Computed values

single-layer NbOCl$_2$ with the NbOI$_2$-type structure, uniform polarization reversal at fixed lattice, s is the path length over all atoms / r2SCAN+rVV10 (remark: not checked against measurements) / polar displacement of the metals along the metal-oxygen chain axis at s = 0.04 Å 0.11 Å / polar displacement of the metals along the metal-oxygen chain axis at s = 0.09 Å 0.08 Å / polar displacement of the metals along the metal-oxygen chain axis at s = 0.14 Å 0.05 Å / polar displacement of the metals along the metal-oxygen chain axis at s = 0.2 Å 0.02 Å / polar displacement of the metals along the metal-oxygen chain axis at s = 0.26 Å 0.00 Å